DFT results

formula	symmetry	theory	result
TaNbAsSb	Pc, monoclinic	PET-OMat-S (machine-learned potential)	ΔHf -0.24 eV per atom
BaSrZrGeO6	F-43m, cubic	PBEsol	electron effective mass m* 0.43 m_e
ZnGe2SiO5	P3m1	r²SCAN+rVV10	average DOS within approximately ±0.2 eV of the Fermi level 0.120 states/eV per atom
Fe-Co-Pt-Ni compound Fe2Co2PtNi	P4mm, tetragonal	PBE	average DOS within approximately ±0.2 eV of the Fermi level 0.720 states/eV per atom; spin polarization P close to the Fermi level -57.64 %; highest spin magnetic moment among all atomic sites 2.815 μB